Simulation summary

Crystal  Space group  Case  Method  Remark  min. C-C distance at max. stress (neighbors defined at zero strain) [Å]  Length of the longest original C–C bond at the stress maximum [Å]
C  Fd-3m  pure shear stress on the (001) plane in the [110] direction  r²SCAN  past the first instability in r2SCAN  1.44  1.78